Simulation summary

(001)-oriented NaTlS surface (Pnma) by GGA-PBEsol → ionization potential (IP) 3.91 eV
(11-20)-oriented ordered CdSe0.8S0.2 surface (P3m1) by r2SCAN+rVV10 → ionization potential (IP) 6.08 eV